Simulation summary

formula & space group & case & expt. & theory & surface energy [J/m²] \\
\hline
Pt & - & (311)-oriented surface, 5.9 Å thin film & Pt (Fm-3m): mean surface energy = 2.28 J/m² (polycrystal) & r²SCAN & 1.82 \\
SrAlSiH & P3m1 & (11-20) surface, 12.6 Å film & - & GGA-PBEsol & 1.03 \\